First-principles data

Within PBEsol on rescaled r2SCAN geometries, the F-N complex (off-center substitutional F at the Mo site, interstitial N) in molybdenum (Im-3m) (pair at 2.76 Å in a cell of 108 lattice sites, bridged by 2 host atoms, 5 Mo in the first shell of F, 4 in that of N) (remark: not checked against measurements; may include binding to the vacancy beside F; the interaction reaches far, so further shells and periodic images may matter) is found to have a binding energy Eb (positive values indicate an attractive interaction) of 0.227 eV.